First-principles data

| Crystal | Case | Method | Remark | Net s spin on the atom (in its PAW sphere) [electrons] | Net p spin on the atom (in its PAW sphere) [electrons] | Net d spin on the atom (in its PAW sphere) [electrons] |
|---|---|---|---|---|---|---|
| low-density amorphous InGaZnO4 (4.75 g/cm³) | Zn atom (neighbours O at 1.96, 2.01, 2.02 and 2.03 Å; nearest metal Zn at 2.80 Å; 5.07 Å from the defect) at an O vacancy holding one H (charge 0; as H on metal; the missing O was bonded to 1 In, 1 Ga and 1 Zn; nearest metals In at 1.8 Å, Zn at 2.0 Å, Ga at 2.3 Å, In at 3.7 Å and Zn at 4.1 Å) | LAK on r2SCAN geometries | a learned potential made the glass; this form is never the stable one in HSE06 | 0.002 | 0.002 | 0.002 |